Within r2SCAN, ZnPt<sub>3</sub>O<sub>6</sub> (space group Cmmm, no. 65) (+1.5% uniaxial deformation along [100], cell otherwise fixed) is found to have a calculated energy gap of 0.4 eV.

Within WC, a 2D form of InSbSeTe<sub>2</sub> is found to have a calculated energy gap of 0.5 eV.